Computed values

r2SCAN meta-GGA predicts that the barium tungsten oxide Ba₃W₂O₉ (space group No. 8) (no spin) has an E_form of -2.92 eV per atom.
Boltzmann equation in r2SCAN+D4 predicts that PtHfSe₂S₂ (space group No. 166) (temperature: 300) has an average lattice thermal conductivity at 300 K from the Boltzmann transport equation with r2SCAN of 23.58 W/m·K.
r2SCAN+rVV10 predicts that the magnesium osmium hydride Mg₂OsH₆ (space group No. 148) has a mass density of 5.60 g/cm^3, a formation energy with respect to competing phases of -130 meV/atom and an E_coh of 3.32 eV per atom.
r2SCAN meta-GGA predicts that Ba2PtGa (space group Amm2) has a V/N of 32.5 Å3/atom.
r2SCAN meta-GGA predicts that NaBiSe2 (space group C2/c) has a V/N of 27.3 Å3/atom.
phonons alone in PBEsol, at 300 K gives Sc2AlN (space group P63/mmc) an electron MFP at 300 K of 4.9 nm.
r2SCAN meta-GGA predicts that the barium lead oxide BaPb₂O₃ (space group No. 166) has an E_form of -1.63 eV per atom.
r2SCAN+rVV10 gives the silver mercury scandium iodide AgHgScI₆ (space group No. 149) a mass density of 5.86 g/cm^3, a formation energy with respect to competing phases of 59 meV/atom and an E_coh of 2.62 eV per atom.